Simulation summary

MgPtSn (P-62m, #189), Ni_Pt (next to 3 Mg and 6 Sn), 1 in 9 / DFT (r2SCAN) / substitution energy E_sub: 0.97 eV
Sb2STe2 (Cm, #8), Br_S (3-fold site), 1 in 6 / rev-vdW-DF2 / substitution energy E_sub: -0.35 eV
MgScPtCu (F-43m, #216), Ni_Pt, 1 in 8 / DFT-PBEsol / substitution energy E_sub: 1.64 eV
Cd4Hg3Te7 (C2, #5), Se_Te (site 5 of 7), 1 in 14 / hybrid DFT (HSE06) / substitution energy E_sub: -0.25 eV
Nb4Mo3Cr (P4/mmm, #123), vanadium atom occupying a Nb lattice site (8-fold site), 1 in 16 / hybrid DFT (HSE06) / substitution energy E_sub: 0.18 eV
chalcopyrite CuGaSe2 (I-42d), Si substituting for Ga, 1 in 8 / DFT (r2SCAN) / substitution energy E_sub: 2.14 eV
Zr2Cu2P3 (P-1), Sb substituting for P (next to 4 Cu and 3 Zr), 1 in 12 / DFT-PBEsol / substitution energy E_sub: 1.92 eV
Sc4AuGa3 (P4/mmm, #123), Li_Au, 1 in 4 / PET-MAD-S 1.6 (machine-learned potential) / substitution energy E_sub: 1.24 eV
Sc2RuPd (P4/mmm, #123), Nb_Sc, 1 in 16 / GAM (remark: doubtful: it includes the strain energy of another functional's geometry) / substitution energy E_sub: 1.04 eV
YSc3In2N6 (P-3m1, #164), Pb_In, 1 in 8 / DFT-PBEsol / substitution energy E_sub: 2.39 eV
Al8PAs3Sb4 (Pm, #6), Zn_Al (site 7 of 8), 1 in 16 / DFT-PBEsol (remark: doubtful) / substitution energy E_sub: 0.47 eV
Ra2IrNiO6 (Fm-3m), Cu substituting for Ni, 1 in 4 / DFT-PBEsol (remark: doubtful: the cell's symmetry or starting geometry may have kept it from a lower structure) / substitution energy E_sub: 0.38 eV
V3W5 (Im-3m, #229), Nb_W (next to 6 V and 2 W), 1 in 20 / DFT (r2SCAN) / substitution energy E_sub: 0.28 eV
CoCu2Al2 (I4mm, #107), Mn_Co, 1 in 5 / PET-OMat-S (machine-learned potential) / substitution energy E_sub: 0.52 eV
CaCu5-type YbNi5, Fe_Ni (8-fold site), 1 in 30 / DFT-PBEsol / substitution energy E_sub: 0.18 eV
zirconium trisulphide (P21/m, #11), Mg_Zr, 1 in 8 / rVV10 / substitution energy E_sub: 3.71 eV